| Formula | Space group | Case | Method | Result |
|---|---|---|---|---|
| AgLiZnTe2 | P3m1 | - | GGA-PBEsol | heat of formation -0.37 eV/atom |
| GaPS2Se2 | C2 | - | B1WC | theoretical smallest direct gap 3.074 eV |
| trigonal Sr2SeI2 | P-3m1, no. 164 | on the lattice of Sr2TeI2 | HSE06+D3 | theoretical E_gap 3.96 eV |
| monoclinic ordered GeS0.5Se1.5 | Cm, no. 8 | -1.2% biaxial strain in the (001) plane | r²SCAN+D3(BJ) | E(ε) − E(0) 1.684 meV/atom; avg. in-plane stress (+ = tension) -0.809 GPa |